compound & symmetry & system & theory & Fermi velocity averaged over the Fermi surface [×10⁵ m/s] \\
\hline
δ-YH$_2$ & Fm-3m & r2SCAN-optimized geometry & LAK & 7.09 \\